Simulation summary

formula, case, method, remark, result
cubic diamond (Fd-3m) with 1.56% substitution of C by Al (dopant density 2.8×10²¹ cm⁻³), "periodic array of neutral dopants, at the undoped r2SCAN lattice, no spin-orbit coupling", TASK on r2SCAN geometries, not checked against measurements; its carriers are neither clearly free nor bound; the valence band edge is ill-defined, "calculated mean energy of the in-gap dopant band (VBM = 0) 0.17 eV; calculated lower edge of the in-gap impurity band relative to the VBM -0.22 eV; calculated top of the impurity band in the band gap, measured from the valence band maximum 0.56 eV; occupied fraction of the impurity-derived gap states 60 %; Al-projected weight of the in-gap impurity band 11 %; contribution from the neighbours of Al to the impurity band in the band gap 29 %"
"InGaZnO4:Pb (R3m, 11.1% substitution on the Zn site, [Pb] = 1.4×10²¹ cm⁻³)", "crystal with Ga and Zn in separate layers, periodic array of neutral dopants, at the undoped r2SCAN lattice, no spin-orbit coupling", LAK on r2SCAN geometries, not checked against measurements, "calculated mean energy of the in-gap dopant band (VBM = 0) 1.27 eV; calculated lower edge of the in-gap impurity band relative to the VBM 0.95 eV; calculated top of the impurity band in the band gap, measured from the valence band maximum 1.35 eV; occupied fraction of the impurity-derived gap states 100 %; Pb-projected weight of the in-gap impurity band 28 %; contribution from the neighbours of Pb to the impurity band in the band gap 53 %"
beta-Ga2O3 (C2/m) containing 1.6×10²¹ bismuth atoms per cubic centimeter in place of 4.17% of its gallium atoms, "periodic array of neutral dopants, site beside 6 O, at the undoped r2SCAN lattice, site symmetry m, no spin-orbit coupling", LAK on r2SCAN geometries, not checked against measurements, "calculated mean energy of the in-gap dopant band (VBM = 0) 1.38 eV; calculated lower edge of the in-gap impurity band relative to the VBM 1.15 eV; calculated top of the impurity band in the band gap, measured from the valence band maximum 1.44 eV; occupied fraction of the impurity-derived gap states 100 %; Bi-projected weight of the in-gap impurity band 28 %; contribution from the neighbours of Bi to the impurity band in the band gap 59 %"
4H-SiC (P63mc) with a substitutional O concentration of 3.0×10²¹/cm³ (6.25% of Si lattice sites), "periodic array of neutral dopants, site beside 4 C (quasi-cubic), at the undoped r2SCAN lattice, site symmetry m, no spin-orbit coupling", r2SCAN, "not checked against measurements; the structure may be peculiar to so small a cell; another form is close in energy, and other methods may prefer it; the valence band edge is ill-defined", "calculated mean energy of the in-gap dopant band (VBM = 0) 0.19 eV; calculated lower edge of the in-gap impurity band relative to the VBM -0.06 eV; calculated top of the impurity band in the band gap, measured from the valence band maximum 0.52 eV; occupied fraction of the impurity-derived gap states 100 %; O-projected weight of the in-gap impurity band 34 %; contribution from the neighbours of O to the impurity band in the band gap 25 %"
β-Ga2O3 (C2/m) with As on 4.17% of the Ga sites (1.6×10²¹ cm⁻³), "periodic array of neutral dopants, site beside 6 O, at the undoped r2SCAN lattice, site symmetry m, no spin-orbit coupling", r2SCAN, "not checked against measurements; another form is close in energy, and other methods may prefer it", "calculated mean energy of the in-gap dopant band (VBM = 0) 1.69 eV; calculated lower edge of the in-gap impurity band relative to the VBM 1.39 eV; calculated top of the impurity band in the band gap, measured from the valence band maximum 1.79 eV; occupied fraction of the impurity-derived gap states 100 %; As-projected weight of the in-gap impurity band 28 %; contribution from the neighbours of As to the impurity band in the band gap 57 %"
"heavily oxygen-doped GaP (F-43m, 1.5×10²¹ dopant atoms/cm³ on 6.25% of the phosphorus sites)", "periodic array of neutral dopants, at the undoped r2SCAN lattice, no spin-orbit coupling", LAK on r2SCAN geometries, not checked against measurements, "calculated mean energy of the in-gap dopant band (VBM = 0) 1.66 eV; calculated lower edge of the in-gap impurity band relative to the VBM 1.12 eV; calculated top of the impurity band in the band gap, measured from the valence band maximum 1.83 eV; occupied fraction of the impurity-derived gap states 50 %; O-projected weight of the in-gap impurity band 8 %; contribution from the neighbours of O to the impurity band in the band gap 40 %"
hexagonal ZnO (P63mc) with Pb substituting for 6.25% of the Zn atoms (2.6×10²¹ cm⁻³), "periodic array of neutral dopants, at the undoped r2SCAN lattice, no spin-orbit coupling", HSE06 on r2SCAN geometries, not checked against measurements, "calculated mean energy of the in-gap dopant band (VBM = 0) 0.94 eV; calculated lower edge of the in-gap impurity band relative to the VBM 0.33 eV; calculated top of the impurity band in the band gap, measured from the valence band maximum 1.16 eV; occupied fraction of the impurity-derived gap states 100 %; Pb-projected weight of the in-gap impurity band 27 %; contribution from the neighbours of Pb to the impurity band in the band gap 56 %"
AlP (F-43m) with Ge on 6.25% of the P sites (1.5×10²¹ cm⁻³), "periodic array of neutral dopants, at the undoped r2SCAN lattice, no spin-orbit coupling", LAK on r2SCAN geometries, not checked against measurements; its carriers are neither clearly free nor bound; the valence band edge is ill-defined, "calculated mean energy of the in-gap dopant band (VBM = 0) 0.22 eV; calculated lower edge of the in-gap impurity band relative to the VBM -0.05 eV; calculated top of the impurity band in the band gap, measured from the valence band maximum 0.48 eV; occupied fraction of the impurity-derived gap states 77 %; Ge-projected weight of the in-gap impurity band 31 %; contribution from the neighbours of Ge to the impurity band in the band gap 17 %"
MgZnO2 in space group Pmc2₁ doped to 2.6×10²¹ cm⁻³ with Hf on the Zn sublattice (12.5% of sites), "ordered alloy, periodic array of neutral dopants, at the undoped r2SCAN lattice, no spin-orbit coupling", LAK on r2SCAN geometries, not checked against measurements; the host is distorted throughout the cell, "calculated mean energy of the in-gap dopant band (VBM = 0) 2.70 eV; calculated lower edge of the in-gap impurity band relative to the VBM 2.10 eV; calculated top of the impurity band in the band gap, measured from the valence band maximum 2.91 eV; occupied fraction of the impurity-derived gap states 100 %; Hf-projected weight of the in-gap impurity band 2 %; contribution from the neighbours of Hf to the impurity band in the band gap 2 %"
"In2O3:S (Ia-3, [S] = 9.5×10²⁰ cm⁻³, 2.08% of O sites)", "periodic array of neutral dopants, at the undoped r2SCAN lattice, no spin-orbit coupling", r2SCAN, not checked against measurements, "calculated mean energy of the in-gap dopant band (VBM = 0) 0.25 eV; calculated lower edge of the in-gap impurity band relative to the VBM 0.03 eV; calculated top of the impurity band in the band gap, measured from the valence band maximum 0.45 eV; occupied fraction of the impurity-derived gap states 100 %; S-projected weight of the in-gap impurity band 20 %; contribution from the neighbours of S to the impurity band in the band gap 7 %"
Si (Fd-3m) with Se on 1.56% of the Si sites (7.7×10²⁰ cm⁻³), "periodic array of neutral dopants, at the undoped r2SCAN lattice, no spin-orbit coupling", HSE06 on r2SCAN geometries, not checked against measurements; its carriers are neither clearly free nor bound, "calculated mean energy of the in-gap dopant band (VBM = 0) 1.02 eV; calculated lower edge of the in-gap impurity band relative to the VBM 0.59 eV; calculated top of the impurity band in the band gap, measured from the valence band maximum 1.16 eV; occupied fraction of the impurity-derived gap states 100 %; Se-projected weight of the in-gap impurity band 14 %; contribution from the neighbours of Se to the impurity band in the band gap 36 %"